Computed values

diamond cubic Si (space group Fd-3m), Zn on Si's site next to interstitial C, net spin 1 μB at charge +1 and 0 μB at charge 0 by DFT (r2SCAN) (remark: it has rearranged away from the named sites; the same atoms are lower as another defect; such barriers missed their lab check, and real ones can be far lower) → E_b (Marcus), electron capture, q = +1 0.20 eV, E_b,p (classical, CC diagram, q = 0 before capture) 0.02 eV, E_b (Marcus), hole capture, q = 0 0.01 eV
alpha-quartz SiO₂ (space group P3₂21), fluorine–aluminum defect pair (Fᵢ–Al_Si), spin-polarized, total moment 1 μB at charge state +1 and 0 μB at charge state 0 by DD-r2SCAN (remark: the same atoms are lower as another defect; the carrier changes its orbital on the way; such barriers missed their lab check, and real ones can be far lower) → E_b (Marcus), hole capture, q = 0 0.00 eV
m-ZrO₂, technetium at the zirconium position (Tc_Zr), spin-polarized, total moment 1 μB at charge state -2 and 2 μB at charge state -3 by HISS (remark: the spin is unsure; a lower electronic state was found; one charge is never the lowest (negative U); one vibration describes it poorly; the carrier changes its orbital on the way; the host also self-traps holes; such barriers missed their lab check, and real ones can be far lower) → E_b (Marcus), hole capture, q = -3 2.33 eV
β-Ga₂O₃, molybdenum at the gallium position (Mo_Ga), at the Ga site with 4 O neighbors (average distance 1.84 Å), spin moment 0 μB in the +3 charge state and 1 μB in the +2 charge state, with the +2 charge state in a metastable structure by DFT (r2SCAN) (remark: such barriers missed their lab check, and real ones can be far lower) → E_b (Marcus), electron capture, q = +3 0.15 eV